DFT results

1. GeSb2Se4 in R3m, sheet, 1 layer: r²SCAN+rVV10 (remark: doubtful: it includes the strain energy of another functional's geometry) formation energy -0.2 eV/atom
2. Mn2Sb in P4/nmm, (100) surface, 3.9 Å film: PBEsol (remark: not the ground state) surface energy per unit area 1.3 J m-2
3. Al2Ga6Te3Se3S2 in Pm: r²SCAN+D3(BJ) formation energy -0.6 eV/atom
4. Ga2AlP2Sb(11-20) surface in P3m1, 6.1 Å thick film: HSE06 calculated smallest direct gap 0.890 eV
5. SnPb3O4 in I4mm, free-standing 2D crystal, 1 monolayer: r²SCAN+rVV10 me* 0.47 m_e
6. BiSi2NbO8(100) surface in I-4m2, 10.3 Å thick film: PBE ionization energy 6.6 eV
7. In4P3As in R3m, Pb substituting for In (site 3 of 4), 1 in 16: PET-OMat-S (machine-learned potential) substitution energy E_sub 1.2 eV
8. Ge4S2SeTe in Pm: MS2 (remark: doubtful: it includes the strain energy of another functional's geometry) formation energy -0.1 eV/atom
9. ZrSnS4(110) surface in Imma, 10.2 Å thick film: TPSS ionization energy 6.2 eV
10. NbGe2(001) surface in I4/mmm, 12.7 Å thick film: PBE average DOS within approximately ±0.2 eV of the Fermi level 0.342 states/eV per atom
11. GeBi2S2Te2 in R3m: rev-vdW-DF2 a-axis lattice constant 4.157 Å, unit cell dimension c 39.85 Å, ρ 6.763 g cm⁻³, avg. NN distance rNN 2.880 Å, average interlayer distance d 13.29 Å
12. alpha-cristobalite SiO2(001) surface in P41212, 8.7 Å thick film: PBE (remark: doubtful: it includes the strain energy of another functional's geometry) surface energy per unit area 2.0 J m-2; vs observed: SiO2 (amorphous): mean surface energy = 0.259 J/m² (296 K, surface in air, HF solution calorimetry)